Formula & Symmetry & Case & Method & Remark & Result \\
\hline
Ba2O5Y2 & C2/m & N(O), atomic position 4i: 0.34, 0, 0.62 & r2SCAN with HSE06 band edges & - & number of unpaired electrons (q = +2) 1; number of unpaired electrons (q = 0) 1; number of unpaired electrons (q = -1) 0.00 \\
Pt2SnS6 & C2/m & Cl on S's site, site 4i at 0.33 0 0.9 & r2SCAN+rVV10 with HSE06 band edges & further charges may be stable & number of unpaired electrons (q = +1) 0.00; number of unpaired electrons (q = 0) 1 \\
C18H6F6N2O4 & P2_1/c & S(F), Wyck. 4e, frac. coords [0.33, 0.02, 0.72] & r2SCAN+rVV10 with HSE06 band edges & - & number of unpaired electrons (q = 0) 1; number of unpaired electrons (q = -1) 0.00 \\